Q: What does DFT (r2SCAN) give for tetragonal CuCo3La2Ge4 [P-4m2, #115]?
A: The computed band gap is 0.0 eV.

Task: estimate the r2SCAN+U result for monoclinic AlInNi2O5 [C2/m, #12].
Answer: max. atomic moment 1.74 Bohr magnetons, saturation magnetisation μ_0M_s 0.00 T and energy of the lowest non-ferromagnetic order relative to the ferromagnetic state -55 meV per magnetic atom

Q: What does r2SCAN+rVV10 give for monoclinic Mg3YAsP2 [C2/m, #12]?
A: The crystal density is 3.38 g/cc, the energy relative to competing phases is 44 meV/atom and the E_coh per atom is 3.91 eV per atom.

Q: What does r2SCAN+DMFT at 600 K give for K3Ca2Ni4Fe2O16 [P-3m1] (double counting: following, bands: r2scan, kelvin: 600)?
A: The DMFT magnetic-ion character of the band-edge states (lesser of the two edge values, 0 if there is no gap or a broad band defines it) is 0.00 %.